{"compound": "breaking of the Hf-O bond in a cluster model of HfO2, HfF3-OHf(OH)3, on reaction with HF in the aqueous phase", "system": "3 additional explicit waters, etchant concentration 1 mol L⁻¹, via initial coordination of the entering ligand to the metal, not the lowest route located", "method": "LC-ωPBE-D3(BJ)/SMD//B3LYP-D4", "remark": "this method missed its lab check; the metal has fewer neighbors than in many solids, so may react far more easily than its film; the metal may hold too few waters; ωB97M-V's barriers on metals are below measured ones; forms with a further bridge, which can be much lower, were left out", "Gibbs energy barrier at 25 °C (largest rise from the reactants or any minimum reached first) [kJ/mol]": 65.7}
{"compound": "the aqueous cleavage of the Si-O bond of Si(OH)2-O in the ring Si(OH)2O(SiH2O)3 (a cluster model of SiO2) by F⁻ with NH4⁺", "system": "3 further explicit waters, etchant at 1 mol/L, its parts already together, associative path", "method": "ωB97M-V/C-PCM//B3LYP-D4", "remark": "this method missed its lab check", "Gibbs energy barrier at 25 °C (largest rise from the reactants or any minimum reached first) [kJ/mol]": 61.2, "log10 of the Eyring rate per bond in s⁻¹ (25 °C, 1 mol/L of preassociated etchant)": 2.1}
{"compound": "N(CH3)4⁺-assisted Ge–Si cleavage by aqueous OH⁻ in the GeH(SiH3)2-SiH3 model of SiGe", "system": "direct mechanism with no adduct intermediate, 3 additional explicit waters, preformed etchant complex at 1 mol/L", "method": "LC-ωPBE-D3(BJ)/SMD//B3LYP-D4", "remark": "this method missed its lab check; ωB97M-V's barriers for Ge and SiGe are far above those from measured etch rates", "Gibbs energy barrier at 25 °C (largest rise from the reactants or any minimum reached first) [kJ/mol]": 127.9, "log10 of the Eyring rate per bond in s⁻¹ (25 °C, 1 mol/L of preassociated etchant)": -9.6}
{"compound": "aqueous Ge–N bond cleavage by H2O2 (O–O bond intact) in the GeF3-NHGe(OH)3 cluster model of an oxidized germanium nitride surface", "system": "3 additional explicit waters, etchant concentration 1 mol/L, associative mechanism, alternative to the lowest-energy path located", "method": "LC-ωPBE-D3(BJ)/SMD//B3LYP-D4", "remark": "this method missed its lab check; rough, as a constrained structure stands in for a saddle", "Gibbs energy barrier at 25 °C (largest rise from the reactants or any minimum reached first) [kJ/mol]": 55.0}
{"compound": "Si-C bond breaking by aqueous F⁻ etchant on SiC or SiCO (both represented by the SiF3-CH2CH2SiH3 cluster)", "system": "3 additional explicit waters, etchant concentration 1 mol/L, associative mechanism, alternative to the lowest-energy path located", "method": "LC-ωPBE-D3(BJ)/SMD//B3LYP-D4", "remark": "this method missed its lab check", "Gibbs energy barrier at 25 °C (largest rise from the reactants or any minimum reached first) [kJ/mol]": 134.3}
{"compound": "the aqueous oxidation of the Al-P bond of Al(OH)2(H2O)-PH2 (a cluster model of AlP) by H2O2", "system": "3 further explicit waters, etchant at 1 mol/L, an alternative to the lowest path found, multistep oxidation", "method": "LC-ωPBE-D3(BJ)/SMD//B3LYP-D4", "remark": "this method missed its lab check; the metal has fewer neighbors than in many solids, so may react far more easily than its film; the metal may hold too few waters; ωB97M-V's barriers on metals are below measured ones", "Gibbs energy barrier at 25 °C (largest rise from the reactants or any minimum reached first) [kJ/mol]": 95.8}
{"compound": "GeH(SiH3)2-SiH3 Ge-Si bond oxidation by peracetic acid (PAA) with HF in water, cluster model of SiGe", "system": "1 mol dm⁻³ preassociated etchant, 3 further water molecules treated explicitly, oxidation in one elementary step", "method": "ωB97M-V/SMD//B3LYP-D4", "remark": "this method missed its lab check; ωB97M-V's barriers for Ge and SiGe are far above those from measured etch rates", "Gibbs energy barrier at 25 °C (largest rise from the reactants or any minimum reached first) [kJ/mol]": 118.4, "log10 of the Eyring rate per bond in s⁻¹ (25 °C, 1 mol/L of preassociated etchant)": -7.9}
{"compound": "edge Si-H bond cleavage of SiH-H by HF2⁻ in water, on a ten-atom Si cage terminated with H like a (100) face (silicon cluster model)", "system": "microsolvated by 3 extra waters, 1 mol/L etchant, associative route", "method": "PBE0-D3(BJ)/SMD//B3LYP-D4", "remark": "this method missed its lab check", "Gibbs energy barrier at 25 °C (largest rise from the reactants or any minimum reached first) [kJ/mol]": 86.8, "log10 of the Eyring rate per bond in s⁻¹ (25 °C, 1 mol/L of etchant)": -2.4}
{"compound": "Si-N hydrolysis step in acidic wet etching of SiCN (modeled by the SiF3-NHSi(CH3)3 cluster) with aqueous H3O⁺", "system": "microsolvated by 3 extra waters, 1 mol/L etchant, associative route", "method": "ωB97M-V/SMD//B3LYP-D4", "remark": "this method missed its lab check; probably too high, as the hydronium must stay beside the bond; ωB97M-V's Si-N barriers are far below those from measured etch rates", "Gibbs energy barrier at 25 °C (largest rise from the reactants or any minimum reached first, even off the path) [kJ/mol]": 54.8, "log10 of the Eyring rate per bond in s⁻¹ (25 °C, 1 mol/L of etchant)": 3.2}
{"compound": "the aqueous oxidation of the Si-C bond of Si(OH)2F-CH3 (a cluster model of a low-k organosilicate) by H2O2", "system": "3 further explicit waters, etchant at 1 mol/L, an alternative to the lowest path found, multistep oxidation", "method": "DLPNO-CCSD(T)/CBS//B3LYP-D4 plus ωB97M-V/SMD solvation", "remark": "this method missed its lab check", "Gibbs energy barrier at 25 °C (largest rise from the reactants or any minimum reached first) [kJ/mol]": 160.3}
{"compound": "Ge-O hydrolysis step in acidic wet etching of GeO2 (modeled by the Ge(OGeH3)2(OH)-OGeH3 cluster) with aqueous H3O⁺", "system": "3 additional explicit waters, etchant concentration 1 mol/L, associative mechanism, alternative to the lowest-energy path located", "method": "PBE0-D3(BJ)/SMD//B3LYP-D4", "remark": "this method missed its lab check; probably too high, as the hydronium must stay beside the bond", "Gibbs energy barrier at 25 °C (largest rise from the reactants or any minimum reached first) [kJ/mol]": 49.6}
{"compound": "Si(OSiH3)(SiH3)2-H + HF2⁻ (Si-H cleavage in water, Si native oxide cluster model)", "system": "microsolvated by 3 extra waters, 1 mol/L etchant, associative route", "method": "r²SCAN-D4/SMD//B3LYP-D4", "remark": "this method missed its lab check", "Gibbs energy barrier at 25 °C (largest rise from the reactants or any minimum reached first) [kJ/mol]": 52.7, "log10 of the Eyring rate per bond in s⁻¹ (25 °C, 1 mol/L of etchant)": 3.6}
{"compound": "the aqueous cleavage of the Si-C bond of Si(OH)3-CH3 (a cluster model of a low-k organosilicate) by water", "system": "2 further explicit waters, in pure water, an alternative to the lowest path found, dissociative path", "method": "LC-ωPBE-D3(BJ)/SMD//B3LYP-D4", "remark": "this method missed its lab check; rough, as a constrained structure stands in for a saddle", "Gibbs energy barrier at 25 °C (largest rise from the reactants or any minimum reached first) [kJ/mol]": 219.0}
{"compound": "breaking of the Si-N bond in a cluster model of SiCN, SiF3-N(CH3)2, on reaction with HF in the aqueous phase", "system": "microsolvated by 3 extra waters, 1 mol/L etchant, associative route", "method": "ωB97M-V/SMD//B3LYP-D4", "remark": "this method missed its lab check; rough, as its top isn't a saddle; ωB97M-V's Si-N barriers are far below those from measured etch rates", "Gibbs energy barrier at 25 °C (largest rise from the reactants or any minimum reached first) [kJ/mol]": 62.8, "log10 of the Eyring rate per bond in s⁻¹ (25 °C, 1 mol/L of etchant)": 1.8}
{"compound": "Ga-O bond breaking by HF2⁻(aq) in Ga2O3 modeled as a GaCl2(H2O)-OGa(OH)2(H2O) cluster", "system": "3 additional explicit waters, etchant concentration 1 mol L⁻¹, via initial coordination of the entering ligand to the metal, not the lowest route located", "method": "PBE0-D3(BJ)/SMD//B3LYP-D4", "remark": "this method missed its lab check; the metal has fewer neighbors than in many solids, so may react far more easily than its film; the metal may hold too few waters; ωB97M-V's barriers on metals are below measured ones; forms with a further bridge, which can be much lower, were left out", "Gibbs energy barrier at 25 °C (largest rise from the reactants or any minimum reached first) [kJ/mol]": 36.1}
{"compound": "breaking of the Ge-Si bond in a cluster model of SiGe, Ge(SiH3)(OH)2-SiH3, on reaction with HF in the aqueous phase", "system": "4 additional explicit waters, etchant concentration 1 mol/L, associative mechanism, alternative to the lowest-energy path located", "method": "LC-ωPBE-D3(BJ)/SMD//B3LYP-D4", "remark": "this method missed its lab check; ωB97M-V's barriers for Ge and SiGe are far above those from measured etch rates", "Gibbs energy barrier at 25 °C (largest rise from the reactants or any minimum reached first) [kJ/mol]": 164.8}